{"compound": "methylated amorphous SiO2 with 2.8 Si-CH3/nm² and 1.4 OH/nm² (model of SiOCH)", "system": "reaction OH* + benzotriazole → C6H4N3* + H2O, in-plane cell area 1.45 nm²", "method": "r2SCAN+rVV10", "remark": "not checked against measurements; one patch of a glass that a learned potential made; the slab may have a lower form", "E(adsorbed products) − E(separated reactants) [eV]": 0.02, "reaction energy to the fully separated products, referenced to the separated reactants [eV]": 0.33, "product desorption energy [eV]": 0.31}
{"compound": "TiI4* dissociation into TiI3* and I* on Si-terminated C54 TiSi2(111) with 8.8 Si adatoms per nm²", "system": "slab cell with a surface area of 1.36 nm²", "method": "r2SCAN+rVV10//rev-vdW-DF2", "remark": "the same calculation in rev-vdW-DF2 missed its lab check on clean surfaces' barriers; the clean surface's value is doubtful", "ΔEa,app (covered − clean), with gas-phase reference states [eV]": 0.58}
{"compound": "In4AsP3", "space_group": "P-43m", "system": "point defect W_i, atomically ordered alloy", "method": "DD-RSH-CAM", "dNN(W–P) at q = +4 [Å]": 2.37, "dNN(W–P) at q = +3 [Å]": 2.40, "dNN(W–P) at q = +2 [Å]": 2.44, "dNN(W–P) at q = +1 [Å]": 2.52}
{"compound": "chain-C6 adsorbed on Si-terminated NbSi2(10-12)", "system": "chain-C6: a chain of bare carbon atoms", "method": "r2SCAN+rVV10//rev-vdW-DF2", "remark": "the same calculation in rev-vdW-DF2 missed its lab check", "reaction energy of formation from gaseous CH4 and gaseous H2 [eV]": 10.09}